{"compound": "1T-SnS2", "observed": "band gap = 2.2 eV (2H, indirect)", "method": "HSE06+D3", "calculated band gap [eV]": 2.19}